Computed values

At the PBEsol level, alpha-GeTe in R3m (+0.75% shear strain between [0001] and [1-100]) shows an energy relative to the unstrained structure of 0.184 meV per atom and a shear stress component of 0.302 GPa. At the PBEsol level, LiZnN in F-43m (+1% uniaxial strain along [111]) shows an energy relative to the unstrained structure of 0.493 meV per atom and a uniaxial stress (tension positive) of 1.837 GPa. At the PBEsol level, BaSb2Al2O7 in R32, no. 155 (+1.2% uniaxial strain along [11-20]) shows an energy relative to the unstrained structure of 0.625 meV per atom and a uniaxial stress (tension positive) of 0.996 GPa. According to GFN1-xTB (tight binding), B3NP2 in Imm2 (-1.5% uniaxial strain along [010]) has an energy relative to the unstrained structure of 3.238 meV per atom and a uniaxial stress (tension positive) of -7.200 GPa. At the r2SCAN+D3(BJ) level, Hf2PtS6 in P-3m1 (-1% uniaxial strain along [11-20]) shows an energy relative to the unstrained structure of 1.041 meV per atom and a uniaxial stress (tension positive) of -1.585 GPa. At the PET-MAD-S 1.6 (machine-learned potential) level, ordered Cd0.5Zn0.5Te in Pmc2_1, no. 26 (+1.5% shear strain between [100] and [001]) shows an energy relative to the unstrained structure of 0.289 meV per atom and a shear stress component of 0.201 GPa. According to r2SCAN, SnGeSi4 in I-4m2, no. 119 (+1.2% shear strain between [110] and [001]) has an energy relative to the unstrained structure of 0.681 meV per atom and a shear stress component of 0.804 GPa. According to rVV10, MoMgSe4 in C2/c, no. 15 (+3% biaxial strain in the (010) plane) has an energy relative to the unstrained structure of 9.561 meV per atom and an average in-plane stress (tensile positive) of 1.987 GPa. At the PBEsol level, delafossite AgInO2 in R-3m (-2% uniaxial strain along [11-20]) shows an energy relative to the unstrained structure of 2.470 meV per atom and a uniaxial stress (tension positive) of -2.728 GPa. According to r2SCAN, wurtz-stannite Cu2MgSiSe4 (+2.4% uniaxial strain along [010]) has an energy relative to the unstrained structure of 2.641 meV per atom and a uniaxial stress (tension positive) of 1.612 GPa. According to PBEsol+D3(BJ), ordered Zn0.5Cd0.5P2 in Pc, no. 7 (+4.5% shear strain between [010] and [001]) has an energy relative to the unstrained structure of 4.613 meV per atom and a shear stress component of 1.590 GPa. According to HSE06, In4NP3 in R3m, no. 160 (+3% biaxial strain in the (0001) plane, other dimensions held) has an energy relative to the unstrained structure of 21.53 meV per atom and an average in-plane stress (tensile positive) of 4.687 GPa. According to PET-OMat-S (machine-learned potential), rock-salt ZnO in Fm-3m, no. 225 (-1.5% uniaxial strain along [111], other dimensions held) has an energy relative to the unstrained structure of 1.946 meV per atom and a uniaxial stress (tension positive) of -4.062 GPa. At the r2SCAN level, ordered In0.5Al0.5P in P-4m2, no. 115 (+3% biaxial strain in the (100) plane) shows an energy relative to the unstrained structure of 20.04 meV per atom and an average in-plane stress (tensile positive) of 4.521 GPa. According to MS2, AlB2N2P in I-4m2, no. 119 (+3% uniaxial strain along [001], other dimensions held) has an energy relative to the unstrained structure of 10.35 meV per atom and a uniaxial stress (tension positive) of 12.10 GPa. At the r2SCAN+SOC level, Zn3Hg4Se2Te5 in R3m, no. 160 (+2.4% biaxial strain in the (11-20) plane) shows an energy relative to the unstrained structure of 8.581 meV per atom and an average in-plane stress (tensile positive) of 1.846 GPa. According to MACE-MPA-0+D3(BJ) (machine-learned potential), Li3H3I2ClBr3 in Cm, no. 8 (+1% biaxial strain in the (001) plane) has an energy relative to the unstrained structure of 0.450 meV per atom and an average in-plane stress (tensile positive) of 0.286 GPa. According to BLYP+U, Zn3Hg2MgTe6 in P3m1, no. 156 (-1.2% uniaxial strain along [0001]) has an energy relative to the unstrained structure of 0.909 meV per atom and a uniaxial stress (tension positive) of -0.681 GPa. According to TPSS, rhombohedral TiBaO3 (+0.8% biaxial strain in the (11-20) plane) has an energy relative to the unstrained structure of 1.005 meV per atom and an average in-plane stress (tensile positive) of 2.144 GPa. According to PET-OMAD-S+D3(BJ) (machine-learned potential), BaSr2CaSe4 in P2/m (-3% uniaxial strain along [100], other dimensions held) has an energy relative to the unstrained structure of 7.232 meV per atom and a uniaxial stress (tension positive) of -2.742 GPa. At the PET-MAD-S 1.6 (machine-learned potential) level, Si2CSn in Fmm2, no. 42 (+3.6% biaxial strain in the (001) plane) shows an energy relative to the unstrained structure of 29.39 meV per atom and an average in-plane stress (tensile positive) of 6.780 GPa. At the Tersoff (force field) level, ordered Si0.5Ge0.5 in Imm2, no. 44 (-1.6% biaxial strain in the (001) plane) shows an energy relative to the unstrained structure of 6.452 meV per atom and an average in-plane stress (tensile positive) of -2.888 GPa. At the r2SCAN+D3(BJ)-ATM level, ordered Mg0.2Cd0.8Se in R3m, no. 160 (+2.4% biaxial strain in the (0001) plane, other dimensions held) shows an energy relative to the unstrained structure of 11.62 meV per atom and an average in-plane stress (tensile positive) of 2.636 GPa. According to r2SCAN+D4, ordered In0.25Al0.75Sb0.5As0.5 in Cm, no. 8 (+1.6% biaxial strain in the (010) plane, other dimensions held) has an energy relative to the unstrained structure of 6.225 meV per atom and an average in-plane stress (tensile positive) of 2.226 GPa.